We ran DFT-r2SCAN on V3Ir on AlGaN2(000-1) and found that its interface energy per unit area is 1.17 J m⁻².

We ran r2SCAN+rVV10 on Pbam PbZrO3(011) on P-3m1 PtS2(0001) and found that its work of separation W_sep is 0.32 J m⁻², its shortest nearest-neighbor distance across the interface is 2.55 angstrom and its interface dipole (ID) is -0.31 eV.

When hexagonal WSe2(0001) deposited on tetragonal AlGaAs2(112) [zincblende (110)] is calculated with r2SCAN+rVV10, the work of separation W_sep is 0.26 J m⁻², the shortest nearest-neighbor distance across the interface is 3.54 angstrom and the interface dipole (ID) is -0.03 eV.

We ran r2SCAN+rVV10 with HSE06 band edges on the orthorhombic BaBr2(100)/InSe(0001) (P63/mmc) interface and found that its band offset VBM(BaBr2) − VBM(InSe) is -2.00 eV and its band offset CBM(BaBr2) − CBM(InSe) is 2.07 eV.

We ran r2SCAN+rVV10 with HSE06 band edges on a GaS/In2Se3-oct van der Waals heterostructure and found that its band offset CBM(GaS) − CBM(In2Se3-oct) is 1.798 eV.

We ran r2SCAN+rVV10 on Fddd Sc2Te3(001) on R3m InSe(0001) and found that its work of separation W_sep is 0.23 J m⁻², its shortest nearest-neighbor distance across the interface is 3.28 angstrom and its interface dipole (ID) is 0.27 eV.

When hexagonal YSi2(11-20) deposited on orthorhombic Rb2S5(001) is calculated with r2SCAN+rVV10, the shortest nearest-neighbor distance across the interface is 2.11 angstrom and the interface dipole (ID) is -0.13 eV.

When a TiZn2/6H-SiC(0001) stack is calculated with DFT-r2SCAN, the interface energy per unit area is 1.05 J m⁻².

When the tetragonal Ba2HfS4(001)/tetragonal TeO2(100) interface is calculated with r2SCAN+rVV10 with HSE06 band edges, the band offset VBM(Ba2HfS4) − VBM(TeO2) is 0.97 eV and the band offset CBM(Ba2HfS4) − CBM(TeO2) is -1.53 eV.

When single-layer h-BN contacted by As(0001) is calculated with r2SCAN+rVV10 with HSE06 band edges, the Φ_Bn is 3.207 eV and the Φ_Bp is 2.413 eV.

We ran r2SCAN+rVV10 with HSE06 band edges on cubic Ti3AlC(110)/trigonal SiO2(01-11) (remark: this method failed a lab check: a barrier's change between two metals on one substrate) and found that its Φ_Bn is 2.45 eV and its Φ_Bp is 5.42 eV.

When a MoSe2/WS2 van der Waals heterostructure is calculated with HSE06 with r2SCAN's spin-orbit shift, the calculated band gap of WS2 is 2.044 eV and the calculated band gap of MoSe2 is 1.795 eV.